low-density amorphous structure of InGaZnO4 at 5.53 grams per cubic centimetre, In atom (bonded to 6 O; 3.83 Å from the defect) at interstitial H (charge -1; as H on metal; nearest metals Zn at 1.6 Å, Ga at 2.0 Å, Zn at 3.0 Å, Zn at 3.1 Å and In at 3.2 Å) / HSE06 on r2SCAN geometries (remark: such values missed their lab check, which had only other elements; a learned potential made the glass; usually not the lowest form at this charge) / C_Q (e²qQ/h) of ¹¹⁵In: -221 MHz
perovskite (SrTiO3)_8 cell with 1 Sr missing and Ta occupying 2 of the Ti positions, lowest-energy configuration found, zero stress, space group P2, pseudocubic axes with a ≤ b ≤ c / DFT (PBEsol) (remark: the same calculation in r2SCAN+rVV10 missed its lab check; the cell is polar, so this may be a frozen ferroelectric's response; omits the quantum motion that keeps real SrTiO3 non-polar) / soft-mode frequency ωs in the a direction: 67 cm⁻¹ / soft-mode wavenumber along b: 50 cm⁻¹ / frequency of the c-polarised soft phonon: 144 cm⁻¹ / relative contribution of the soft mode to the lattice dielectric constant along a: 0.74 / soft-mode dielectric strength normalised to the sum over all polar phonons (E ∥ b): 0.13 / proportion of the ionic dielectric response along c arising from the soft phonon: 0.16
H-transfer step from adsorbed CHCHCCHCH to the Ni(111) surface, CHCHCCHCH* → CHCHCCHC* + H* / rev-vdW-DF2 (remark: this method missed its lab check) / forward activation barrier from the adsorbed reactant: 0.72 eV
gaseous Ru(CO)3(PF3), name: tricarbonyl(trifluorophosphine)ruthenium / ωB97X-D3(BJ) / smallest ruthenium–carbon internuclear separation (central atom to ligand): 1.907 angstrom / largest Ru–C separation between centre and ligand: 1.946 angstrom / Ru–P separation: 2.172 angstrom / θ_min(C–Ru–C): 92 deg / maximum C–Ru–C valence angle: 174 deg / smallest C–Ru–P bond angle: 91 deg
vacant N site near the interface of SiO2 on Si3N4, 1.1 Å deep in the a-Si3N4 layer measured from interface 2, bonded to 3 Si / HISS (remark: one site in one model; shallow levels aren't counted; the defect moves or rebonds away from this site) / equilibrium charge state for EF = E_VBM of a-Si3N4: 1 e / thermodynamically stable charge state for EF at the a-Si3N4 CBM: -1 e
scandium trialuminide, B-steps, running along a close-packed direction with triangular microfacets, on the (111) surface, L12 structure, unreconstructed, one layer high, from the vicinal (221) surface with terraces 8.3 Å wide, lowest-energy edge termination in PBEsol at midway chemical potentials, whose least coordinated atom is Sc with 7 neighbours, with 0.33 more Sc atoms per period than the crystal and its terraces would have, mean over the Al atoms with 9 neighbours within 3.46 Å / DFT (PBEsol) / outward displacement from the bulk position normal to the vicinal surface: 0.11 angstrom / mean bond-length relaxation (d − d_bulk)/d_bulk: 0.3 %
gaseous SnF3Br, name: bromotrifluorotin / PBE0-D3(BJ)//ωB97X-D3(BJ) (remark: not checked against measurements) / first vertical ionization energy: 12.21 eV / adiabatic ionisation energy: 11.58 eV / electron affinity (vertical): 1.52 eV / EA (adiabatic): 2.61 eV / anion vertical electron detachment energy (VEDE): 3.86 eV
low quartz (silica), C-Ga pair (C_Si–Ga_Si), charge -1, atom: O with 1 C at 1.33 Å and 1 Ga at 1.85 Å, 1.3 Å from the defect / PBEsol ΔSCF on r2SCAN geometries (remark: such values missed their lab check) / change in oxygen 1s binding energy from its perfect-crystal value: -1.47 eV
wurtzite BeO (P63mc), vacancy of Be next to a vacancy of O, charge -2, atom: Be with 4 O at 1.54 to 1.71 Å, 2.6 Å from the defect / HSE06 ΔSCF on r2SCAN geometries (remark: such values missed their lab check, which had only other elements) / change in beryllium 1s binding energy from its perfect-crystal value: -1.60 eV
an isolated pair of neutral Cl and Pd atoms, lowest electronic state found, relative to the separate atoms / scalar-relativistic LDA (remark: not checked against measurements) / interaction energy ΔE_int at 0.6 Å: 807.9 eV / interaction energy ΔE_int at 0.7 Å: 487.4 eV / interaction energy ΔE_int at 0.8 Å: 288.6 eV / interaction energy ΔE_int at 0.9 Å: 170.7 eV / interaction energy ΔE_int at 1 Å: 103.0 eV / interaction energy ΔE_int at 1.1 Å: 63.14 eV
W(110) + (2×1)-O(3-fold hollow) at θ = 1/2, reaction Hf(NMe2)4 → C8H23HfN4* + H* (by C-H scission, on the surface's metal atoms; Hf(NMe2)4 = tetrakis(dimethylamido)hafnium), surface cell area 1.13 nm² / r2SCAN+rVV10 (remark: this method missed its lab check on barriers) / ETS relative to the separated reactants: -2.40 eV
amorphous organosilicate dielectric (SiCOH) with a CH2 bridge fraction of 0.25 (model composition Si32C16O48H32), reaction Si-O + HCl → Si-Cl + H-O of one molecule with one Si-O bond, single typical site: bond length 1.63 Å, Si under attack with 3 O and 1 C neighbors, departing O with 2 Si neighbors and a bond angle of 140° / PBE0-D3(BJ) on r2SCAN+rVV10 geometries (remark: the glass is a bond-switching model; the attacked bond doesn't fully break) / calculated zone-centre energy gap of the cell at the reaction's saddle point: 6.70 eV / calculated HOMO–LUMO gap of the product cell at Γ: 6.84 eV
decomposition of surface-bound Ru(CH3C(CH)C(CH2)CH3) to adsorbed Ru and adsorbed CH3C(CH)C(CH2)CH3 on ruthenium (10-15) / r2SCAN+rVV10//rev-vdW-DF2 (remark: this method puts whole depositions too far uphill) / energy change of the surface reaction, each species adsorbed on its own: 0.07 eV
amorphous sp²-BN, one Xe atom, saddle point at one simulation cell's bottleneck, ring of 8 B + 8 N, centred 2.3 Å from the closest atom of the pristine glass, closest contact Xe···B 2.69 Å / r2SCAN+rVV10 (remark: the glass is a bond-switching model) / atoms-in-molecules (AIM) charge on xenon: 0.04 e / max. atomic displ. (host atoms): 0.48 angstrom / strain energy of the glass network: 1.44 eV
B-substituted wurtzite Al0.67Sc0.33N (16.7% cation-site substitution), (0001) layer biaxially strained by 0%, one quasi-random Al24Sc16B8N48 structure, one polar domain / r2SCAN+rVV10 (remark: not checked against measurements) / e33: 2.50 C/m² / e31: -0.65 C/m² / e15: -0.18 C/m² / substrate-clamped piezoelectric coefficient (e31,f): -2.18 C/m²
•Ga≡As3 defect near the Al2O3/In0.5Ga0.5As(110) interface, 1.1 Å into the In0.5Ga0.5As from interface 1, the upper (110) face of In0.5Ga0.5As against Al2O3, Fermi level at the VBM of In0.5Ga0.5As, against H2 molecules / DFT (r2SCAN) (remark: one site in one model; not checked against measurements) / defect formation energy at charge +1, measured from the H-passivated configuration of the site: -0.08 eV / defect formation energy at charge 0, measured from the H-passivated configuration of the site: 0.65 eV
silicon (Fd-3m, #227), shear plane (110), shear direction [1-10], remaining stresses zero / RPBE / Cauchy shear stress τ under 1.4% shear deformation: 0.68 GPa / Cauchy shear stress τ under 3.5% shear deformation: 1.69 GPa / Cauchy shear stress τ under 7% shear deformation: 3.34 GPa / Cauchy shear stress τ under 10.5% shear deformation: 4.87 GPa / Cauchy shear stress τ under 14% shear deformation: 6.18 GPa / Cauchy shear stress τ under 17.5% shear deformation: 7.20 GPa
amorphous In-Ga-Zn-O (In:Ga:Zn = 1:3:2), H atom (of a hydroxyl; nearest O at 0.971 and 2.23 Å; its O has Zn at 2.04 Å (which has 4 O), In at 2.13 Å (5 O), Zn at 2.36 Å (5 O)) at interstitial H (charge +1; as a hydroxyl; nearest metals Zn at 2.4 Å, Zn at 2.5 Å, In at 2.6 Å, Zn at 2.7 Å and Zn at 3.0 Å) / HSE06 on r2SCAN geometries (remark: such values missed their lab check, which had only other elements; a learned potential made the glass) / ²H quadrupole coupling constant C_Q: 0.284 MHz / asymmetry parameter η of the electric field gradient tensor: 0.04
dissociative electron attachment to gas-phase SnCl2(NH2) yielding Cl⁻ and SnCl(NH2) / ωB97M-V//ωB97X-D3(BJ) (remark: not checked against measurements) / thermochemical threshold at 0 K: -1.66 eV
InMe3 on the adsorbate-free Cu(111) surface, not dissociated, surface concentration 1.14E14 cm-2 / RPA@PBEsol//r2SCAN+rVV10 (remark: not checked against measurements; at best metastable, as a reacted form is lower in r2SCAN+rVV10) / adsorption energy, negative when adsorption is favourable: -0.65 eV
gas-phase oxidative addition WCp2 + HCl → WHCp2Cl / PBE0-D3(BJ)//ωB97X-D3(BJ) (remark: the same calculation in ωB97M-V missed its lab check on activation energies; strong spin-orbit coupling is left out) / activation enthalpy at 298 K relative to the separated reactants on the triplet surface: -27.4 kJ mol⁻¹
the aqueous cleavage of the Si-N bond of Si(OH)3-NH2 (a cluster model of silicon nitride) by NH2OH (by its O), 3 further explicit waters, etchant at 1 mol/L, associative path / LC-ωPBE-D3(BJ)/SMD//B3LYP-D4 (remark: this method missed its lab check) / complexation free energy at 25 °C (reactant complex minus separated reactants): 24.1 kJ mol⁻¹ / Gibbs free energy of the first transition state (Si-O bond formation) relative to the separated reactants at 25 °C: 50.9 kJ mol⁻¹ / G(first intermediate, adduct) − G(separated reactants) at 25 °C: 17.8 kJ mol⁻¹ / relative free energy at 25 °C of the adduct formed as the second intermediate, with the sum of the isolated reactants set to zero: -1.2 kJ mol⁻¹ / Gibbs free energy of TS3 (Si-N bond cleavage) relative to the separated reactants at 25 °C: 24.9 kJ mol⁻¹ / Gibbs free energy of the product complex relative to the separated reactants at 25 °C: -19.0 kJ mol⁻¹
interstitial O2 molecule in a-InGaZnO of composition In:Ga:Zn = 2:1:1, at a site beside a void where it rests at charge 0 as a triplet O2 molecule, with O bonded to In at 2.61 Å, and O bonded to Zn at 2.30 Å / HISS (remark: a learned potential made the glass; not checked against measurements, and a related check on crystals missed; one site in one model; includes a lasting rearrangement of the glass) / effective correlation energy U_eff: 0.46 eV
reaction HNO3(g) + e⁻ → NO3⁻(g) + H(g), parent molecule: nitric acid / r2SCAN-D4//ωB97X-D3(BJ) (remark: not checked against measurements) / thermochemical threshold at 0 K: 0.42 eV
SiO2 on Si(001) (model 3), Si atom (bonded to 3 Si at 2.35 to 2.50 Å; 2.1 Å from the defect's centre; 3.7 Å into the Si from the interface) at a Si vacancy (charge 0; 4.8 Å into the Si from the interface) in a stack / HSE06 ΔSCF (remark: atoms' shifts narrowly missed their lab check; one small model of the interface; the frozen core made Si's shifts 12% too large in test molecules) / Si 2p core-level shift relative to the same atom in the defect-free structure: 0.19 eV
electron-induced dipolar dissociation of gaseous SiF(OSiH3) into SiF⁺ and SiH3O⁻ / CCSD(T)//ωB97X-D3(BJ) (remark: not checked against measurements) / thermochemical threshold at 0 K: 9.83 eV
LaZnGa (P63/mmc, #194), after r2SCAN structural relaxation / r2SCAN with spin–orbit coupling / average carrier speed at the Fermi level: 5.04 ×10⁵ m/s
reaction Si2H6* → SiH3SiH2* + H* on Si-terminated ZrSi2(021) (axes c < a < b) / RPBE//rev-vdW-DF2 (remark: a pose with a barely broken bond is lower; the reactant is unbound in this method, so this means little) / forward activation barrier from the adsorbed reactant: 0.08 eV
ZrF4 (β polymorph), (100) surface, ligand transfer F* + HI → I* + HF, which hands I to a top Zr atom (originally bonded to 6 F), 1.54 nm² supercell / transition-state theory on HSE06-D3(BJ)//r2SCAN+rVV10 (remark: r2SCAN+rVV10 missed its lab check on barriers; a lower path may exist; the products lie above the transition state) / log10 of the reaction rate per free site (s⁻¹) from the gas at 1 Torr and 150 °C: 0.2 / log10 of the reaction rate per free site (s⁻¹) from the gas at 1 Torr and 250 °C: 0.5 / log10 of the reaction rate per free site (s⁻¹) from the gas at 1 Torr and 350 °C: 0.8 / log10(k/s⁻¹) from the adsorbed state at 150 °C: 4.3 / log10(k/s⁻¹) from the adsorbed state at 250 °C: 5.8 / log10(k/s⁻¹) from the adsorbed state at 350 °C: 6.8
polar orthorhombic ZrO2 whose cation sites are 12.5% La and 6.25% Ge, with 3.12% of the O sites vacant to compensate, stress-free, Zr26La4Ge2O62 SQS supercell, one configuration / r2SCAN+rVV10 (remark: the polar phase is strongly distorted; a more distorted form of the stress-free polar phase is lower) / ECN(O): 2.9 / d_mean(O), bond length: 2.109 angstrom
a proton bound to O at the head-to-tail 90° domain wall on (101) in tetragonal PbTiO3, charge +1, defect at (0.5, 0, 0.5) of the non-polar parent's cell, one defect per 89 Å² of wall / LDA on r2SCAN+rVV10 geometries (remark: not checked against measurements; the periodic cell distorts the wall's potential step; uncorrected for its images' field, which can attract the wall) / Eb to the domain wall (positive if attractive): 0.134 eV / absolute energy difference between the two domains: 0.000 eV
amorphous In-Ga-Zn-O (In:Ga:Zn = 1:1:2), O atom (bonded to 1 In and 2 Ga at 1.81 to 2.13 Å), quenched structure 2, no defects / DFT (r2SCAN) (remark: such values missed their lab check; a learned potential made the glass) / ¹⁷O quadrupolar coupling constant C_Q: 6.13 MHz / asymmetry parameter η of the electric field gradient tensor: 0.21